DFT results

Within DFT (r2SCAN), tetragonal MgZnO2 [P4/mmm, No. 123] is found to have a formation energy of -2.26 eV atom⁻¹.